r2SCAN predicts that a neutral Al-on-Ru antisite in RuCo2PtAl4 (Cmmm) (32-atom cell) has a density of states within about 0.4 eV of the Fermi level of 0.262 states/eV per atom, a spin polarisation near the Fermi level of 29.25 %, a net spin moment of the cell of 4.242 μB and a largest spin moment on one atom of 0.772 μB.